DFT results

According to PBEsol, tetragonal WSi2 has an a-axis lattice constant of 3.204 Å, a c-axis length of 7.819 Å, a ρ_calc of 9.929 g/cm3, a ⟨d_NN⟩ of 2.595 Å and a minimum atomic pair distance r_min of 2.588 Å. As measured, it has a = 3.212, c = 7.88 Å (tetragonal) and a density of 9.8 g/cm³.

According to PBEsol, Ga at the Mg position (GaMg) in ilmenite-type SnMgO3 (site fraction 1/8) has an a-axis lattice constant of 5.298 Å, a c-axis length of 14.07 Å, a doped-site bond distance d_avg, averaged over the 6 nearest neighbours of 2.058 Å and a volume change per atom of 0.538 %.

According to PBE, WTi3CN (space group Imm2) has an a-axis lattice constant of 4.144 Å, a b of 4.284 Å, a c-axis length of 8.707 Å, a ρ_calc of 7.593 g/cm3, a ⟨d_NN⟩ of 2.052 Å and a minimum atomic pair distance r_min of 2.015 Å.

At the PBE level, Cu at the Pt position (CuPt) in L11 PdPt (site fraction 1/16) shows an a-axis lattice constant of 2.782 Å, a c-axis length of 13.70 Å, a doped-site bond distance d_avg, averaged over the 12 nearest neighbours of 2.756 Å and a volume change per atom of -0.601 %.

At the PBEsol level, Sc at the vanadium position (Sc_{V}) in a sheet of V2CO2 (site fraction 1/8) shows an a-axis lattice constant of 3.108 Å, a height difference Δz between the highest and lowest atoms of 4.354 Å, a doped-site bond distance d_avg, averaged over the 4 nearest neighbours of 2.072 Å and a change in the in-plane area per atom of 2.937 %.

At the PBEsol level, TiHfSr2O6 (space group I4/m) shows an a-axis lattice constant of 5.610 Å, a c-axis length of 8.067 Å, a ρ_calc of 6.508 g/cm3, a ⟨d_NN⟩ of 2.099 Å and a minimum atomic pair distance r_min of 1.961 Å.

At the PBEsol level, GaIn (space group Pm-3m) shows an a-axis lattice constant of 3.529 Å.

According to PBE, rock-salt YN (space group Fm-3m) has an a-axis lattice constant of 4.905 Å, a ρ_calc of 5.794 g/cm3, a ⟨d_NN⟩ of 2.452 Å and a mean interatomic distance between yttrium and its 6 nearest neighbouring atoms of 2.452 Å. In the lab, it shows a = 4.877 Å (NaCl type, 296 K) and a density of 5.9 g/cm³.

According to r2SCAN, K2ClBr (space group R-3m) has an a-axis lattice constant of 4.557 Å and a c-axis length of 22.36 Å.

According to r2SCAN, P at the C position (PC) (next to 1 Nb and 3 Si) in NbSi2C3 (space group P3m1) (site fraction 1/12) has an a-axis lattice constant of 3.190 Å, a c-axis length of 8.258 Å, a doped-site bond distance d_avg, averaged over the 4 nearest neighbours of 2.250 Å and a volume change per atom of 4.199 %.

At the PBEsol level, Fe2CaPAs (space group I4mm) shows an a-axis lattice constant of 3.856 Å, a c-axis length of 9.977 Å, a ρ_calc of 5.770 g/cm3, a ⟨d_NN⟩ of 2.370 Å and a minimum atomic pair distance r_min of 2.173 Å.

At the r2SCAN level, ScIn3N4 (space group Pm) shows an a-axis lattice constant of 5.648 Å, a b of 3.547 Å and a c-axis length of 6.127 Å.